formula	symmetry	case	theory	remark	defect pairing energy (negative when pairing is favourable) [eV]
Cd4GaP7	P1	well-separated dopants	GGA-PBEsol	-	-0.341
ReGe5N6O3	P1	middle pair	PET-OMat-S (machine-learned potential)	-	-0.096
Sc4ZnPt7	C2	well-separated dopants	rev-vdW-DF2	doubtful: it includes the strain energy of another functional's geometry	0.217
Mg2Cd4Hg2AsTe7	P1	far pair	PET-MAD-S 1.6+D3(BJ) (machine-learned potential)	-	0.261
Ti9Ta2Pd16	Fmm2	well-separated dopants	PET-OMat-S (machine-learned potential)	-	0.237
CaCu4Al7Pb	P1	well-separated dopants	PET-OMAD-S (machine-learned potential)	doubtful: the cells may differ in a second way, such as a distortion that only some of them made, so their differences needn't come from the stated change	0.052
Nb8CuRh7	Fmmm	two solute atoms near each other	HSE	doubtful: it includes the strain energy of another functional's geometry	0.040